Computed values

- Pt(111)/wz-Al0.67Sc0.33N(0001)/Pt(111) heterostructure under short-circuit conditions, 8 cation planes thick, ordered alloy with zigzag chains of the rarer cation, fcc Pt strained to fit the film, abrupt single-domain model, with Sc in place of all the outermost cations at its top interface, polarized away from the top interface, planes counted from the interface that the polarization points away from: r²SCAN+rVV10 (remark: not checked against measurements) average Bader charge of the cations in cation plane 7 2.23 e, average Bader charge of the cations in cation plane 8 2.19 e